Relaxed structures from a DFT study of Fe on Ge's site at the 30° Shockley partial in Ge (Fd-3m)

They can include metastable forms and reference structures, such as a clean host or a free molecule. Learned potentials proposed many of the starting structures, and made any amorphous part.

The defect in the dipole's cell (FeGe575, charge -2, net moment 4 μB), relaxed in r2SCAN:
576
Lattice="21.4749 -19.7064 0.976 20.3655 19.7064 -0.8394 0 0 16.0607" pbc="T T T"
Ge 12.505 6.936 -0.279
Ge 12.514 9.419 -0.33
Ge 28.775 10.252 -0.288
Ge 17.228 6.144 -0.156
Ge 26.5 6.965 -0.187
Ge 26.474 9.414 -0.197
Ge 14.85 10.244 -0.215
Ge 14.871 12.717 -0.204
Ge 17.285 3.685 -0.083
Ge 24.255 3.684 -0.069
Ge 24.196 6.139 -0.13
Ge 19.549 6.959 -0.128
Ge 19.527 9.418 -0.147
Ge 21.847 10.234 -0.144
Ge 21.852 12.693 -0.118
Ge 17.212 13.525 -0.132
Ge 24.168 13.515 -0.146
Ge 17.266 15.988 -0.064
Ge 24.204 15.971 -0.081
Ge 21.953 2.86 -0.041
Ge 19.607 16.811 -0.033
Ge 19.768 -0.415 0.094
Ge 15.207 0.404 0.083
Ge 22.072 0.404 0.073
Ge 19.898 -2.871 0.199
Ge 12.941 -0.431 0.164
Ge 12.974 -2.901 0.292
Ge 26.891 -2.876 0.288
Ge 29.329 -6.963 0.44
Ge 10.749 -6.301 0.457
Ge 10.743 -3.894 0.459
Ge 31.666 -3.638 0.505
Ge 8.412 -7.024 0.579
Ge 31.667 -6.119 0.557
Ge 6.141 -2.895 0.698
Ge 34.027 -2.831 0.869
Ge 6.202 -0.411 0.871
Ge 3.946 0.427 0.964
Ge 41.248 -0.42 1.076
Ge 38.946 0.417 1.112
Ge 4.226 2.885 1.187
Ge 34.22 -0.368 1.28
Ge 6.595 3.684 1.272
Ge 6.645 6.15 1.366
Ge 34.541 3.763 1.467
Ge 34.571 6.202 1.521
Ge 8.995 6.934 1.584
Ge 32.23 3.004 1.688
Ge 29.955 7.017 1.665
Ge 29.941 9.453 1.694
Ge 11.349 10.257 1.656
Ge 9.601 -0.651 1.796
Ge 11.439 2.807 1.758
Ge 13.758 3.667 1.845
Ge 13.714 6.133 1.755
Ge 27.667 6.157 1.812
Ge 16.042 6.959 1.834
Ge 16.029 9.424 1.806
Ge 25.315 10.23 1.819
Ge 25.313 12.68 1.842
Ge 18.466 2.862 1.95
Ge 25.422 2.866 1.943
Ge 27.713 3.702 1.864
Ge 20.718 6.137 1.89
Ge 23.03 6.955 1.878
Ge 23.004 9.41 1.861
Ge 18.358 10.24 1.856
Ge 18.372 12.702 1.878
Ge 20.699 13.52 1.897
Ge 23.071 16.808 1.949
Ge 20.778 3.68 1.955
Ge 20.748 15.979 1.965
Ge 16.3 -0.42 2.143
Ge 23.249 -0.418 2.09
Ge 30.064 -0.399 2.077
Ge 11.754 0.382 2.145
Ge 18.602 0.408 2.102
Ge 25.542 0.409 2.063
Ge 18.739 -16.821 2.164
Ge 21.066 -15.992 2.151
Ge 21.126 -13.533 2.234
Ge 21.072 -3.692 2.218
Ge 16.428 -2.876 2.231
Ge 23.384 -2.874 2.229
Ge 16.514 -12.692 2.292
Ge 23.454 -12.714 2.256
Ge 23.476 -10.251 2.292
Ge 16.521 -10.242 2.324
Ge 18.832 -9.422 2.287
Ge 25.805 -9.438 2.345
Ge 18.813 -6.968 2.28
Ge 25.798 -6.974 2.33
Ge 14.175 -6.165 2.346
Ge 21.126 -6.149 2.272
Ge 14.134 -3.711 2.296
Ge 28.087 -3.686 2.34
Ge 32.218 0.648 2.35
Ge 11.895 -9.459 2.448
Ge 28.127 -6.152 2.416
Ge 9.583 -3.008 2.433
Ge 30.406 -2.827 2.428
Ge 30.493 -10.288 2.517
Ge 11.883 -7.021 2.477
Ge 32.847 -6.968 2.591
Ge 7.255 -6.215 2.607
Ge 7.277 -3.777 2.651
Ge 35.191 -6.163 2.778
Ge 7.573 0.375 2.797
Ge 35.234 -3.695 2.852
Ge 37.601 -2.894 2.936
Ge 2.819 -0.425 2.956
Ge 0.531 0.417 3.002
Ge 37.877 -0.433 3.136
Ge 35.619 0.407 3.2
Ge 7.797 2.824 3.261
Ge 35.686 2.889 3.416
Ge 10.175 6.074 3.627
Ge 33.425 7.014 3.552
Ge 10.17 3.579 3.692
Ge 31.099 3.888 3.676
Ge 31.087 6.295 3.684
Ge 12.512 6.932 3.737
Ge 12.518 9.415 3.691
Ge 28.786 10.248 3.729
Ge 26.505 6.973 3.826
Ge 26.478 9.423 3.817
Ge 14.854 10.237 3.804
Ge 14.876 12.708 3.822
Ge 14.957 2.853 3.897
Ge 28.871 2.894 3.874
Ge 17.279 3.678 3.937
Ge 24.258 3.684 3.947
Ge 17.221 6.139 3.861
Ge 24.201 6.141 3.885
Ge 19.544 6.957 3.889
Ge 19.525 9.417 3.867
Ge 21.846 10.236 3.871
Ge 21.857 12.696 3.895
Ge 17.215 13.518 3.893
Ge 24.176 13.518 3.867
Ge 24.221 15.977 3.929
Ge 21.956 2.862 3.975
Ge 17.268 15.98 3.967
Ge 19.605 16.808 3.991
Ge 22.207 -16.819 4.149
Ge 19.8 -0.413 4.108
Ge 26.647 -0.413 4.118
Ge 15.087 0.401 4.134
Ge 22.095 0.408 4.094
Ge 28.911 0.423 4.061
Ge 17.624 -15.981 4.202
Ge 24.548 -15.991 4.179
Ge 17.6 -3.695 4.239
Ge 19.903 -2.869 4.216
Ge 12.777 -0.457 4.242
Ge 17.663 -13.523 4.278
Ge 24.613 -13.529 4.266
Ge 19.979 -12.704 4.254
Ge 26.954 -12.719 4.338
Ge 19.991 -10.245 4.29
Ge 15.366 -9.422 4.343
Ge 22.311 -9.428 4.297
Ge 15.347 -6.973 4.341
Ge 22.295 -6.969 4.289
Ge 24.616 -6.155 4.321
Ge 17.653 -6.149 4.29
Ge 24.566 -3.696 4.26
Ge 12.977 -2.903 4.314
Ge 26.88 -2.863 4.307
Ge 13.066 -10.263 4.424
Ge 26.984 -10.248 4.366
Ge 29.337 -6.952 4.449
Ge 29.324 -9.435 4.495
Ge 10.701 -6.169 4.481
Ge 10.686 -3.707 4.491
Ge 31.688 -3.6 4.494
Ge 8.405 -7.014 4.598
Ge 31.675 -6.096 4.553
Ge 6.181 -2.924 4.704
Ge 6.39 -0.458 4.816
Ge 34.081 -2.855 4.864
Ge 4.084 0.408 4.928
Ge 32.316 0.644 4.92
Ge 41.235 -0.426 5.141
Ge 34.462 -0.417 5.194
Ge 38.958 0.417 5.197
Ge 4.245 2.876 5.191
Ge 6.607 3.676 5.267
Ge 6.653 6.146 5.37
Ge 34.587 3.781 5.452
Ge 34.589 6.218 5.533
Ge 32.292 3 5.582
Ge 9 6.935 5.593
Ge 29.952 7.031 5.729
Ge 29.941 9.465 5.731
Ge 11.345 10.27 5.666
Ge 11.407 2.79 5.789
Ge 13.703 6.12 5.777
Ge 27.663 6.164 5.83
Ge 16.028 9.416 5.824
Ge 25.313 10.229 5.836
Ge 13.741 3.649 5.866
Ge 27.71 3.71 5.878
Ge 20.72 6.139 5.905
Ge 16.035 6.95 5.852
Ge 23.032 6.955 5.892
Ge 23.003 9.41 5.876
Ge 18.359 10.233 5.873
Ge 18.378 12.694 5.896
Ge 25.306 12.678 5.864
Ge 20.704 13.518 5.912
Ge 30.291 -0.351 5.976
Ge 18.472 2.864 5.964
Ge 25.421 2.868 5.965
Ge 20.782 3.682 5.971
Ge 20.757 15.977 5.981
Ge 23.082 16.809 5.959
Ge 16.337 -0.42 6.115
Ge 23.241 -0.416 6.136
Ge 18.63 0.41 6.098
Ge 25.532 0.413 6.124
Ge 18.751 -16.815 6.191
Ge 21.074 -15.984 6.176
Ge 21.075 -3.689 6.237
Ge 16.433 -2.876 6.24
Ge 23.387 -2.871 6.249
Ge 21.13 -13.524 6.254
Ge 16.529 -12.681 6.303
Ge 23.456 -12.702 6.275
Ge 16.527 -10.232 6.34
Ge 23.482 -10.241 6.308
Ge 18.838 -9.417 6.305
Ge 18.815 -6.963 6.3
Ge 25.812 -6.958 6.343
Ge 21.128 -6.145 6.291
Ge 14.141 -3.713 6.318
Ge 28.115 -3.658 6.346
Ge 11.581 0.357 6.267
Ge 11.897 -9.459 6.436
Ge 25.813 -9.425 6.362
Ge 11.888 -7.023 6.44
Ge 14.182 -6.166 6.355
Ge 28.144 -6.131 6.426
Ge 30.447 -2.794 6.425
Ge 30.494 -10.285 6.53
Ge 32.838 -6.949 6.604
Ge 7.247 -6.219 6.631
Ge 9.549 -2.996 6.582
Ge 7.253 -3.783 6.701
Ge 35.188 -6.166 6.799
Ge 35.236 -3.699 6.881
Ge 2.89 -0.423 6.925
Ge 7.385 0.412 6.921
Ge 37.593 -2.888 6.961
Ge 0.603 0.417 6.992
Ge 37.785 -0.418 7.189
Ge 9.528 -0.644 7.257
Ge 35.508 0.456 7.257
Ge 7.759 2.845 7.294
Ge 35.663 2.922 7.443
Ge 10.165 6.08 7.646
Ge 33.435 7.02 7.568
Ge 10.15 3.586 7.713
Ge 31.166 3.73 7.665
Ge 31.138 6.184 7.683
Ge 12.513 9.421 7.702
Ge 28.774 10.255 7.75
Ge 12.504 6.937 7.751
Ge 26.5 6.969 7.845
Ge 26.474 9.417 7.832
Ge 14.852 10.237 7.819
Ge 14.876 12.707 7.84
Ge 14.971 2.852 7.909
Ge 28.884 2.911 7.879
Ge 17.227 6.145 7.877
Ge 24.197 6.139 7.904
Ge 19.549 6.96 7.905
Ge 19.526 9.419 7.886
Ge 21.846 10.236 7.889
Ge 21.851 12.694 7.915
Ge 17.216 13.518 7.904
Ge 24.167 13.516 7.887
Ge 29.114 0.469 8.012
Ge 21.956 2.861 7.994
Ge 17.285 3.686 7.95
Ge 24.258 3.683 7.967
Ge 17.274 15.98 7.982
Ge 24.202 15.973 7.952
Ge 19.614 16.809 8.005
Ge 19.777 -0.412 8.142
Ge 26.806 -0.4 8.1
Ge 15.204 0.404 8.116
Ge 22.086 0.407 8.134
Ge 22.225 -16.817 8.163
Ge 17.618 -15.98 8.223
Ge 24.563 -15.991 8.187
Ge 19.902 -2.868 8.235
Ge 12.938 -0.431 8.195
Ge 17.662 -13.521 8.297
Ge 24.621 -13.529 8.276
Ge 19.979 -12.701 8.272
Ge 26.962 -12.724 8.348
Ge 19.996 -10.242 8.307
Ge 22.316 -9.422 8.314
Ge 22.306 -6.961 8.303
Ge 17.646 -6.145 8.307
Ge 24.63 -6.144 8.335
Ge 17.597 -3.689 8.257
Ge 24.588 -3.682 8.273
Ge 12.973 -2.901 8.322
Ge 26.913 -2.856 8.322
Ge 26.988 -10.251 8.38
Ge 13.053 -10.24 8.44
Ge 15.364 -9.424 8.36
Ge 15.339 -6.974 8.36
Ge 29.325 -9.433 8.508
Ge 29.336 -6.948 8.464
Ge 10.748 -6.299 8.488
Ge 10.742 -3.893 8.489
Ge 31.677 -3.584 8.518
Ge 8.411 -7.02 8.612
Ge 31.668 -6.083 8.573
Ge 6.139 -2.894 8.73
Ge 34.062 -2.85 8.881
Ge 6.196 -0.41 8.903
Ge 3.938 0.427 8.999
Ge 41.284 -0.424 9.129
Ge 34.381 -0.41 9.247
Ge 38.998 0.416 9.186
Ge 4.224 2.885 9.22
Ge 6.594 3.684 9.303
Ge 6.644 6.151 9.396
Ge 34.57 3.776 9.497
Ge 34.589 6.213 9.553
Ge 8.994 6.937 9.612
Ge 32.271 3.006 9.701
Ge 29.97 7.007 9.707
Ge 29.947 9.447 9.725
Ge 11.344 10.271 9.68
Ge 9.597 -0.65 9.825
Ge 11.436 2.808 9.789
Ge 13.712 6.134 9.786
Ge 27.675 6.164 9.839
Ge 16.028 9.425 9.842
Ge 13.756 3.668 9.875
Ge 27.727 3.714 9.898
Ge 20.718 6.138 9.922
Ge 16.041 6.96 9.867
Ge 23.031 6.956 9.91
Ge 23.005 9.411 9.892
Ge 18.357 10.239 9.89
Ge 25.316 10.229 9.851
Ge 18.37 12.702 9.917
Ge 25.314 12.679 9.873
Ge 20.698 13.519 9.932
Ge 18.468 2.863 9.982
Ge 25.442 2.868 9.974
Ge 20.78 3.681 9.988
Ge 20.748 15.978 10.005
Ge 23.071 16.808 9.985
Ge 23.325 -0.407 10.136
Ge 30.217 -0.36 10.108
Ge 18.599 0.409 10.137
Ge 25.651 0.416 10.123
Ge 18.752 -16.817 10.207
Ge 21.075 -15.988 10.188
Ge 21.089 -3.682 10.25
Ge 16.297 -0.419 10.176
Ge 11.749 0.382 10.175
Ge 32.432 0.643 10.227
Ge 21.132 -13.528 10.269
Ge 16.528 -12.682 10.324
Ge 23.459 -12.708 10.288
Ge 23.482 -10.245 10.323
Ge 18.84 -9.414 10.318
Ge 18.822 -6.959 10.311
Ge 21.137 -6.14 10.303
Ge 14.134 -3.71 10.327
Ge 16.428 -2.875 10.262
Ge 23.406 -2.864 10.262
Ge 16.529 -10.233 10.355
Ge 25.811 -9.43 10.376
Ge 25.809 -6.963 10.359
Ge 14.176 -6.164 10.378
Ge 28.139 -6.14 10.445
Ge 28.121 -3.67 10.368
Ge 30.491 -10.283 10.546
Ge 11.898 -9.457 10.481
Ge 11.884 -7.019 10.507
Ge 9.582 -3.007 10.463
Ge 30.444 -2.807 10.478
Ge 32.837 -6.948 10.619
Ge 7.256 -6.216 10.64
Ge 7.276 -3.777 10.683
Ge 35.185 -6.157 10.812
Ge 7.57 0.376 10.827
Ge 35.222 -3.689 10.898
Ge 37.595 -2.891 10.97
Ge 2.822 -0.426 11.001
Ge 0.535 0.414 11.059
Ge 37.87 -0.432 11.189
Ge 35.601 0.39 11.27
Ge 7.796 2.824 11.292
Ge 35.669 2.876 11.461
Ge 33.432 7.016 11.585
Ge 10.169 3.581 11.722
Ge 31.159 3.844 11.743
Ge 10.174 6.076 11.657
Ge 31.112 6.259 11.715
Ge 12.513 9.421 11.717
Ge 12.509 6.936 11.764
Ge 26.481 9.42 11.847
Ge 14.848 10.245 11.837
Ge 28.792 10.238 11.762
Ge 14.955 2.854 11.927
Ge 28.901 2.927 11.901
Ge 17.22 6.14 11.892
Ge 24.207 6.139 11.914
Ge 19.544 6.957 11.92
Ge 26.513 6.969 11.859
Ge 19.525 9.417 11.899
Ge 21.846 10.236 11.902
Ge 14.865 12.719 11.859
Ge 21.858 12.695 11.927
Ge 17.206 13.524 11.927
Ge 24.177 13.516 11.898
Ge 21.966 2.863 12.004
Ge 17.277 3.679 11.967
Ge 24.269 3.683 11.977
Ge 17.254 15.985 12.004
Ge 24.223 15.975 11.961
Ge 19.595 16.808 12.026
Ge 19.813 -0.412 12.132
Ge 22.115 0.409 12.114
Ge 22.207 -16.82 12.187
Ge 17.607 -15.985 12.237
Ge 24.548 -15.992 12.213
Ge 19.908 -2.868 12.244
Ge 26.83 -0.395 12.183
Ge 15.08 0.401 12.162
Ge 29.152 0.485 12.179
Ge 17.662 -13.528 12.313
Ge 24.612 -13.531 12.298
Ge 19.977 -12.703 12.286
Ge 19.994 -10.242 12.321
Ge 22.315 -9.422 12.328
Ge 22.306 -6.96 12.319
Ge 17.656 -6.147 12.319
Ge 17.604 -3.694 12.269
Ge 24.596 -3.677 12.29
Ge 12.975 -2.903 12.345
Ge 26.927 -2.859 12.349
Ge 12.772 -0.457 12.271
Ge 26.952 -12.721 12.369
Ge 26.982 -10.252 12.397
Ge 15.368 -9.421 12.374
Ge 15.35 -6.971 12.372
Ge 24.631 -6.143 12.353
Ge 13.07 -10.263 12.453
Ge 29.32 -9.44 12.525
Ge 29.33 -6.96 12.481
Ge 10.701 -6.171 12.513
Ge 10.685 -3.708 12.521
Ge 8.408 -7.022 12.628
Ge 31.659 -6.099 12.589
Ge 31.675 -3.612 12.563
Fe 31.87 0.553 12.599
Ge 6.183 -2.925 12.736
Ge 34.035 -2.804 12.877
Ge 6.395 -0.459 12.85
Ge 4.091 0.406 12.964
Ge 34.093 -0.308 13.1
Ge 41.21 -0.427 13.192
Ge 4.247 2.875 13.223
Ge 38.922 0.413 13.254
Ge 6.608 3.675 13.299
Ge 6.653 6.145 13.401
Ge 34.48 3.729 13.476
Ge 32.243 2.718 13.628
Ge 34.564 6.174 13.562
Ge 8.999 6.935 13.624
Ge 11.344 10.267 13.697
Ge 11.406 2.791 13.819
Ge 13.702 6.122 13.805
Ge 29.967 7.006 13.759
Ge 29.947 9.444 13.76
Ge 13.739 3.651 13.895
Ge 27.723 3.706 13.916
Ge 20.721 6.138 13.933
Ge 27.67 6.158 13.863
Ge 16.034 6.952 13.882
Ge 23.034 6.954 13.919
Ge 16.026 9.419 13.854
Ge 23.004 9.409 13.905
Ge 18.357 10.234 13.903
Ge 25.315 10.226 13.866
Ge 18.375 12.696 13.925
Ge 25.309 12.674 13.894
Ge 20.703 13.518 13.942
Ge 18.472 2.863 13.992
Ge 25.433 2.869 13.995
Ge 20.783 3.681 13.997
Ge 20.755 15.977 14.009
Ge 23.082 16.808 13.989
Ge 16.334 -0.421 14.139
Ge 23.266 -0.417 14.145
Ge 18.627 0.409 14.115
Ge 25.567 0.413 14.13
Ge 18.733 -16.82 14.225
Ge 21.06 -15.989 14.209
Ge 21.123 -13.53 14.286
Ge 16.504 -12.702 14.333
Ge 23.449 -12.709 14.306
Ge 23.476 -10.248 14.339
Ge 18.831 -9.424 14.334
Ge 18.814 -6.968 14.329
Ge 21.128 -6.148 14.319
Ge 14.14 -3.715 14.347
Ge 21.078 -3.69 14.264
Ge 16.432 -2.876 14.268
Ge 23.393 -2.872 14.274
Ge 30.516 -0.355 14.294
Ge 11.582 0.358 14.298
Ge 16.519 -10.248 14.37
Ge 25.805 -9.435 14.393
Ge 25.805 -6.971 14.376
Ge 14.181 -6.168 14.385
Ge 28.119 -3.687 14.393
Ge 11.897 -9.464 14.466
Ge 11.888 -7.027 14.47
Ge 28.135 -6.153 14.462
Ge 30.438 -2.82 14.518
Ge 30.492 -10.286 14.56
Ge 32.83 -6.955 14.634
Ge 9.55 -2.996 14.613
Ge 7.249 -6.222 14.66
Ge 7.255 -3.786 14.731
Ge 35.167 -6.135 14.827
Ge 35.196 -3.656 14.901
Ge 37.559 -2.874 14.988
Ge 2.89 -0.425 14.957
Ge 0.602 0.415 15.022
Ge 7.392 0.412 14.951
Ge 37.629 -0.397 15.2
Ge 35.277 0.456 15.236
Ge 9.532 -0.645 15.289
Ge 7.762 2.846 15.324
Ge 35.607 2.908 15.46
Ge 33.419 7.006 15.593
Ge 10.151 3.587 15.745
Ge 31.172 3.689 15.659
Ge 10.166 6.08 15.676
Ge 31.13 6.149 15.728
Ge 14.971 2.853 15.938
Ge 28.885 2.887 15.923
Ge 26.737 -0.422 16.145
Ge 29.023 0.429 16.059
Ge 22.222 -16.819 16.191
Ge 17.576 -15.995 16.25
Ge 24.561 -15.993 16.216
Ge 17.643 -13.535 16.325
Ge 24.619 -13.533 16.305
Ge 19.963 -12.711 16.301
Ge 19.987 -10.251 16.336
Ge 22.307 -9.431 16.344
Ge 22.297 -6.971 16.334
Ge 17.642 -6.149 16.336
Ge 17.594 -3.693 16.285
Ge 24.571 -3.696 16.304
Ge 26.96 -12.729 16.379
Ge 26.984 -10.258 16.41
Ge 15.358 -9.431 16.389
Ge 15.336 -6.98 16.389
Ge 24.619 -6.156 16.366
Ge 13.048 -10.253 16.47
Ge 29.321 -9.444 16.542
